When aqueous [InCl(OH)(H2O)4]⁺ (octahedral, singlet) is calculated with ωB97M-V/SMD//B3LYP-D4 with no outer waters, the Wiberg bond order of the In–Cl bond is 0.71, the In–OH Wiberg bond index is 0.58, the minimum In–water Wiberg bond order is 0.25 and the largest In–water Wiberg bond order is 0.26.